Simulation summary

compound; space group; functional; result
cesium lithium neptunium bromide (Cs₂LiNpBr₆); Fm3̄m; r²SCAN+rVV10; spontaneous magnetization 0.14 T
Co6GeSi; P4/mmm; r2SCAN; "spontaneous magnetization 1.31 T; spin polarization at the Fermi level -50 %"
lithium manganese vanadium sulfide (Li₃Mn₃VS₈); R3̄m; r2SCAN; "spontaneous magnetization 0.59 T; spin polarization at the Fermi level 100 %"
Ca8GaSn2; C2/m; r2SCAN; "spontaneous magnetization 0.060 T; spin polarization at the Fermi level 30 %"
Ca₃La₂Sb₃O₁₄; C2/m; r2SCAN; "spontaneous magnetization 0.039 T; spin polarization at the Fermi level -96 %"
potassium silver manganese chloride (K₃AgMn₂Cl₉); P3̄m1; r²SCAN+U+rVV10; "spontaneous magnetization 0.28 T; spin polarization at the Fermi level 100 %"
tantalum niobium manganese boride (TaNbMnB₄); Imm2; r2SCAN; "spontaneous magnetization 0.43 T; spin polarization at the Fermi level -16 %"
MnBr2F8; P-1; r²SCAN+rVV10; spontaneous magnetization 0.37 T